Simulation summary

compound & space group & case & theory & remark & result \\
\hline
Ge & Fd$\bar{3}$m & He interstitial at the (111) intrinsic stacking fault, defect charge of 0 & r2SCAN (VASP) & - & Bader charge on He at the most stable fault site -0.1 e; distance from He to its nearest Ge neighbour at the most energetically favourable site in the fault 2.662 angstrom; Bader charge of He far from the fault -0.1 e; shortest He–Ge bond length far from the fault 2.507 angstrom; relaxation volume Ω$_{rel}$ in the bulk-like region distant from the fault 4.2 Å3 \\
Si(110) slab with one H adsorbed on each Si atom of the top layer & - & reaction Si-H* + SiH4 → Si-SiH3* + H2, simulation cell cross-section 1.25 nm² & HSE06-D3(BJ)//r2SCAN+rVV10 & r2SCAN+rVV10 missed its lab check on barriers; a lower path may exist & activation barrier relative to the adsorbed state 2.55 eV; E$_{TS}$ − E(separated reactants) 2.33 eV \\
a-InGaO (In:Ga = 3:1) & - & Ga atom (bonded to 4 O at 1.83 to 1.88 Å) (the higher in coupling of 2 such), defect-free, melt-quenched sample 2 & r²SCAN & such values missed their lab check; a learned potential made the glass & C_Q(⁷¹Ga) 17.9 MHz; electric field gradient asymmetry parameter 0.15 \\
a-In–Ga–Zn–O with cation ratio In:Ga:Zn = 1:1:2 & - & Zn atom (bonded to 4 O; 2.47 Å from the defect) at an O vacancy holding two H (charge +2; as one H on metal and a hydroxyl; the missing O was bonded to 2 In and 2 Zn; nearest metals In at 2.0 Å, Zn at 2.5 Å, In at 2.8 Å, Zn at 3.1 Å and Zn at 3.5 Å) & HSE06 on r2SCAN geometries & such values missed their lab check; a learned potential made the glass & ⁶⁷Zn C_Q 23.6 MHz \\
NMe3 adsorbed on TiN(111), with a full layer of NH in the places of the next N & - & molecular adsorbate, areal density 1.08 nm⁻² & r2SCAN+rVV10 & an idealized termination & smallest H-acceptor separation among surface-donated N-H···N hydrogen bonds 1.99 angstrom \\
wurtzite AlN co-doped with Mg (8.33% of cation sites) and Zr (8.33% of cation sites) & - & zero external stress, random alloy modelled by one Al$_{40}$Mg$_4$Zr$_4$N$_{48}$ SQS, no domain walls & HSE & not checked against measurements & piezoelectric tensor component e$_{33}$ 1.93 C m⁻²; piezoelectric tensor component e$_{31}$ -0.66 C m⁻²; piezoelectric tensor component e$_{15}$ -0.32 C m⁻²; e31,f piezoelectric coefficient of a substrate-clamped film -1.42 C m⁻² \\
Mg-doped polar orthorhombic HfO$_2$ (Pca2₁) with Mg on 3.12% of cation sites and charge-compensating vacancies on 1.56% of O sites & - & (111) thin film, in-plane biaxial strain 0%, one Hf$_{31}$MgO$_{63}$ quasirandom supercell, homogeneous ferroelectric switching along the polar/spacer layer-exchange path & r2SCAN+rVV10 & this method missed its lab check; another path to the same state is lower; real films switch at far lower fields & intrinsic E$_c$ from the steepest slope of the path (forward) 15.7 MV/cm; intrinsic coercive field from the maximum slope of the switching path, backward 13.0 MV/cm \\
methylated a-SiO$_2$ slab modeling SiOCH, bearing 2.8 Si-CH$_3$ groups and 1.4 OH groups per nm² & - & tetrakis(dimethylamido)hafnium adsorbed, 1.45 nm² periodic slab, gas held at 10 Pa & transition-state theory on ωB97M-V//r2SCAN+rVV10 & not checked against measurements; one patch of a glass that a learned potential made; the slab may have a lower form & lg θ$_{eq}$ for molecular adsorption at 250 °C, with no reactions considered -6.5 \\
InGaZnO$_4$ & P2/m & H–vacancy complex ($\mathrm{H_{i}}$–$\mathrm{V_{O}}$), cation-ordered structure, O site coordinated by 1 Ga + 3 In, average distance 2.15 Å, total magnetic moment 0 μB for q = +3 and 1 μB for q = +2, metastable configuration for q = +2 & r²SCAN & one charge is never the lowest (negative U); the pair isn't bound at some charges; from an extrapolated curve; such values missed their lab check & Franck–Condon shift d$_{FC}$ in charge state +2, from the geometry of charge state +3 0.58 eV; Huang–Rhys factor in charge state +2, starting from the geometry of charge state +3 23 \\
bare monoclinic ZrO2(-111) & - & O atom (bonded to H and C, and to Zr of the surface) of intact adsorbed HCOOH, coverage 0.75 per nm² & r2SCAN on r2SCAN+rVV10 geometries & at best metastable, as a reacted form is lower & ground-state q$_{Bader}$(O) -1.19 e; q$_{Bader}$(O) with the core hole (hole charge included) -0.74 e; screening electrons gained by the adsorbate with the core hole (Bader count, which overstates charge transfer) 0.29 \\
bare (10$\bar{1}$0)-oriented GaN substrate & - & etch step *GaCl + HCl(g) → *GaCl-Cl + H (on 1 N) (HCl splitting its H-Cl bond; once the site has reacted with 1 HCl), supercell cross-section 0.99 nm² & HSE06-D3(BJ)//r2SCAN+rVV10 & - & computed thin-slab energy gap before the reaction step, taking surface states into account 2.89 eV; highest occupied level of the slab relative to the vacuum level before reaction -6.82 eV; vacuum-aligned LUMO level of the starting slab -3.93 eV \\
AlMe2Cl adsorbed on β-Si3N4(0001) with 6.0 NH2 and 6.0 NH per nm² & - & molecular adsorbate, areal density 0.67 nm⁻² & RPA+rSE@PBEsol//r2SCAN+rVV10 & not checked against measurements; counts from the monomer, though the vapour can be largely dimers & ΔE$_{ads}$ (negative means binding) -1.69 eV \\
substitutional Al at a site 2.1 Å below the Mo(110) surface & - & - & rev-vdW-DF2 & this method missed its lab check on pure metals & substitutional energy of Al at the Mo site (μ_Al and μ_Mo from the pure solids) -0.41 eV; seg. energy (ref. like site at depth 4.4 Å, negative favors this site) 0.14 eV \\
wurtzite AlN co-doped with Mg (12.5% of cation sites) and Mo (4.17% of cation sites) & - & fully relaxed, single Al$_{40}$Mg$_6$Mo$_2$N$_{48}$ SQS & r²SCAN & - & longitudinal wave velocity along the c axis at constant electric displacement 9.88 km/s \\
transition state 3 for aqueous-phase rupture of the Si–N bond by H$_3$PO$_4$ in a Si(NHSiH$_3$)(NH$_2$)$_2$-NH$_2$ cluster representing silicon nitride & - & 3 further explicit waters, etchant at 1 mol/L, associative path; at this point: H transfer & ωB97M-V/SMD//B3LYP-D4 & - & Wiberg index of the scissile Si–N bond to the leaving group 0.45; IAO charge on the central Si atom 1.75 e; leaving-nitrogen IAO charge -0.77 e \\
the gas-phase dissociative electron attachment e⁻ + AlH(OMe)2 → AlH(OMe) + OCH3⁻ & - & - & CCSD(T)//ωB97X-D3(BJ) & not checked against measurements & E$_{th}$ (thermochemical, 0 K) 3.46 eV \\
Al & Fm$\bar{3}$m & (111) cleavage with H occupying interstitial sites on the fracture plane, 1 H per 4 primitive in-plane unit cells (planar density 3.63 × 10¹⁴ cm⁻²), electrically neutral cell, fracture plane between layers initially 2.30 Å apart & r²SCAN & not checked against measurements & energy per unit cross-sectional area to cleave into two relaxed surfaces 1.522 J m-2 \\
corundum-type Ga$_2$O$_3$ & - & N at the O position ($\mathrm{N_{O}}$), q = -1, defect density 1×10²⁰ cm⁻³, without phonon-carrier scattering, orientational average & r2SCAN + T-matrix and Boltzmann transport & this method missed its lab check on dopants that give free carriers; the defect's scattering is probably a little low & κ$_L$ reduction at 300 K 2.3 %; additional thermal resistivity at 300 K 1.4 m K/kW \\
sinoite (Si$_2$N$_2$O) & - & vacancy–F complex ($\mathrm{V_{N}}$–$\mathrm{F_{O}}$), charge -1, spin 1/2, about C1 symmetry, nucleus: Si with 3 N at 1.75 to 1.77 Å and 1 Si at 2.51 Å, 2.51 Å from the atom with the most spin & r2SCAN on HSE06 geometries & - & integrated spin magnetization in the atom's Voronoi volume 0.182 electrons \\
a-HfO$_2$ with an OH site density of 6.7 sites/nm² & - & tricarbonyl(trimethylenemethane)ruthenium adsorbed on a full inhibitor layer of acetylacetone (enol) (bound by Hacac + OH* → C5H7O2* + H2O; 3.3 per nm²), simulation cell cross-section 1.19 nm² & r2SCAN+rVV10 & one patch of a glass that a learned potential made & closest O···H contact, O of the molecule to H of the surface 2.13 angstrom; height of the precursor's Ru relative to the undisturbed layer's topmost non-H atom 1.8 angstrom; net charge of the adsorbed molecule by Bader charge analysis -0.02 e \\
amorphous sp²-BN & - & one Ne atom, most favorable site in one cell, center to nearest glass atom 3.11 Å before insertion, shortest contact after insertion 3.11 Å for Ne–B, no thermal motion & r2SCAN+rVV10 & the glass is a bond-switching model & Bader atomic charge Q(Ne) -0.02 e; maximum displacement magnitude among the glass matrix atoms 0.00 angstrom; host strain energy 0.00 eV \\
(0001)-oriented wurtzite ZnO with a hydroxyl-terminated surface carrying 5.6 bridged OH groups/nm² & - & inhibitor layer of aniline (bound by aniline + OH* → C6H6N* + H2O), simulation cell cross-section 1.44 nm² & HSE06-D3(BJ)//r2SCAN+rVV10 & r2SCAN+rVV10 missed its lab check on layers' densities and losses; the full layer is unfavourable at 200 °C and 100 Pa & full-layer coverage, until sites run out or further molecules gain over 0.8 eV less than the first 4.9 molecules per nm² \\
bare Ru(0001) & - & reaction [C6H15O3Si]* + Ru(dmbd)(CO)3 → [C6H15O3Si]Ru(dmbd)(CO)2* + CO (Ru(dmbd)(CO)3 = tricarbonyl(2,3-dimethylbutadiene)ruthenium) at a full inhibitor layer of trimethoxy(propyl)silane (bound by Si(nPr)(OMe)3 → SiC6H15O3* + ½ H2; 1.9 per nm²), 1.57 nm² cell, gas at 10 Pa & transition-state theory on optB88-vdW//r2SCAN+rVV10 & not checked against measurements; with estimated vibrations & log10 of the net turnover frequency in s⁻¹ at 150 °C, neglecting competing reactions -15.0; log10 of the net turnover frequency in s⁻¹ at 250 °C, neglecting competing reactions -12.7; log10 of the net turnover frequency in s⁻¹ at 350 °C, neglecting competing reactions -11.1 \\
(111) surface of iridium with 25% of its fcc hollows occupied by oxygen in a 2×2 superstructure & - & C atom (in C9H15Pt; bonded to 2 H and C, and to Ir of the surface) of the adsorbed product of the step Pt(MeCp)Me3 → C9H15Pt* + H* (Pt(MeCp)Me3 dissociates at a C-H bond of the ring's methyl), surface concentration Γ = 0.98 nm⁻² & r2SCAN ΔSCF on r2SCAN+rVV10 geometries & not checked against measurements; the product may have lower forms & core-level C 1s binding-energy shift (relative to C bonded to 3 H and C in gaseous Pt(MeCp)Me3, after adding the adsorbate-free surface's work function) -1.56 eV; initial-state part of the C 1s shift (relative to C bonded to 3 H and C in gaseous Pt(MeCp)Me3, after adding the adsorbate-free surface's work function) 1.60 eV; final-state (screening) part of the C 1s shift (relative to C bonded to 3 H and C in gaseous Pt(MeCp)Me3, after adding the adsorbate-free surface's work function) -3.16 eV \\